Computed values

formula & symmetry & case & theory & remark & result \\
\hline
TiVO$_4$ & I$\bar{4}$m2 & - & r²SCAN & - & volumetric mass density 4.061 g cm⁻³; average nearest-neighbor distance 1.917 Å; mean bond length at the Ti site for 6-fold coordination 1.951 Å; mean bond length at the V site for 6-fold coordination 1.921 Å \\
Ta$_2$RuAl$_3$ & P6$_3$/mmc & neutral ruthenium vacancy, 36 atoms per supercell & MS1 & - & density of electronic states g(E) within roughly 0.4 eV on either side of the Fermi level 0.635 states/eV per atom \\
BaCaZnIn & F$\bar{4}$3m & - & BEEF-vdW & doubtful: it includes the strain energy of another functional's geometry & enthalpy of formation -0.31 eV per atom \\
MgAu$_2$Sn & P4/mmm & neutral boron interstitial, 32-atom cell, μ$_i$ = μ$_i$(pure element) & GGA-PBEsol & - & formation enthalpy 2.26 eV \\